Simulation summary

With DFT (LDA), we obtain for GeO8SiSn2 in Immm an electron effective mass m* of 0.23 m_e.

With DFT (r2SCAN), we obtain for the (001) surface of VO2(B) in C2/m (6.2 Å film) a magnetic moment of 0.33 μB/atom.